WPt2Te6 in C2/m, no. 12; PBEsol; E_form -0.1 eV atom⁻¹
SrNiMn2O6 in C2/m, no. 12; PBE+U; E_form -2.0 eV atom⁻¹
InGa2Al2N5 in Cm; PET-MAD-S 1.6+D3(BJ) (machine-learned potential); E_form -1.0 eV atom⁻¹
Pt3In3BC in Amm2, no. 38; LDA (remark: doubtful: it includes the strain energy of another functional's geometry); E_form 0.3 eV atom⁻¹
CuMnZr2F11 in C2/m; PBE+U; E_form -3.5 eV atom⁻¹
Sr2PbSnO6 in P4/mmm, no. 123; SevenNet-l3i5 (machine-learned potential); E_form -1.9 eV atom⁻¹
Pt2Cu2InAl in P-6m2; LDA (remark: doubtful: it includes the strain energy of another functional's geometry); E_form -0.4 eV atom⁻¹
Zn5S2SeTe2 in I-4m2, no. 119; PBE+D3(BJ) (remark: doubtful: it includes the strain energy of another functional's geometry); E_form -0.6 eV atom⁻¹